DFT results

With rev-vdW-DF2, we obtain for an ordered monolayer of the carboxylic acid C8H8O2 (R-COOH → RCOO* + ½ H2, R = benzyl) on bare W(110) (4.04 molecules per nm², 2 per cell) (remark: this kind of calculation missed its lab check) a monolayer thickness (from the uncoated surface's top atom to the molecules', not counting H) of 6.8 Å.

Calculations on a pair made of antisite gallium on the arsenic sublattice and a sulfur substitutional on arsenic in zincblende gallium monoarsenide (defect charge 0, Cs point symmetry) with DFT (r2SCAN) yield a mean distance from S to 4 Ga neighbours (for the defect's S, 64-site cell, one k-point) of 2.482 Å and a net spin moment of 1 μB.

With DFT (r2SCAN), we obtain for the (10-11) symmetric tilt boundary of hcp ruthenium with tilt axis [1-210] (tensile loading along the GB normal, 0 K, lateral cell constrained, 28 sites, minimum in-plane width 2.7 Å, GBs 14 Å apart, E_cut = 450 eV, strain referred to the clean bicrystal length) (remark: not fully relaxed) a radius of the largest void, to the nearest nucleus (at 15% strain) of 2.6 Å and a largest lateral slip between neighbouring atoms (at 15% strain) of 1.0 Å.

Calculations on a pair made of an iron substitutional on gallium and a tin substitutional on gallium in wurtzite gallium mononitride [No. 186] (charge 0, spin 2, about Cs symmetry, nucleus: Fe with 4 N at 2.00 to 2.10 Å, part of the defect and with the most spin) with DD-PBE0 on HSE06 geometries (remark: transition-metal guests' couplings missed their lab check; the orbital term is left out, and may be large) yield an isotropic ⁵⁷Fe hyperfine coupling a of -12.9 MHz and an axial ⁵⁷Fe hyperfine coupling b (A∥ = a + 2b) of 4.96 MHz.

Calculations on an O atom (neighbours Ga at 1.82 Å (which has 4 O), Ga at 1.83 Å (4 O), Zn at 1.97 Å (4 O)) in a-InGaZnO (In:Ga:Zn = 1:3:2) (quenched, defect-free, sample ID 5, 1 eV broadening applied, energy calibrant: measured ZnO peak) with LAK with a full core hole on r2SCAN geometries (remark: such values missed their lab check; a learned potential made the glass) yield an onset of the O K-edge absorption (where the cross-section reaches 0.25 Mb) of 532.99 eV, a centroid of the O K-edge absorption (over 528 to 548 eV) of 538.77 eV, a peak energy of the O K-edge absorption (1st of 2 peaks) of 535.6 eV and a peak energy of the O K-edge absorption (2nd of 2 peaks) of 545.9 eV.

Calculations on the aqueous-phase ligand exchange between [Pt(OH)4(H2O)2] and CH3N5 yielding [Pt(CH3N5)(OH)4(H2O)] + H2O (ligand, in any protonation state: 5-aminotetrazolate) with PBE0-D3(BJ)/SMD//B3LYP-D4 with 12 explicit outer waters (remark: not checked against measurements, and ωB97M-V/SMD's mean absolute error on binding constants is 2.5 log units) yield a log10 of the equilibrium constant at 25 °C of 6.9.

Calculations on the band of the O-H stretch of weakly hydrogen-bonded OH bonded to Si (the higher in wavenumber of 2 such; one mode per cell) at the reacting site before the step O-HfBr3* + H → O-HfBr2* + HBr (earlier: HfBr4 binds at O-H and loses Br as HBr) on hydroxylated α-cristobalite SiO2(101) (single silanols, 4.9 OH/nm²) (simulation cell of 1.6 nm²) with rev-vdW-DF2 (remark: not checked against measurements) yield an infrared intensity (per cell, field normal to the surface) of 93 km/mol.

Calculations on the reaction Ir(C2H4)2(acac)* → Ir(CH3C(O)CC(CH3)O)(C2H4)2* + H* on Ir(211) precovered with 2.2 Si per nm² (1.82 nm² cell, acac: acetylacetonate) with RPBE//rev-vdW-DF2 (remark: an adsorbed state may be short-lived) yield an activation barrier from the adsorbed reactant of 1.01 eV.